crystal & system & theory & remark & net spin moment of the cell [μB] \\
\hline
3R-copper gallium oxide & Nb_{Ga} center, doped with 14.3% niobium & r2SCAN & doubtful & 1.925 \\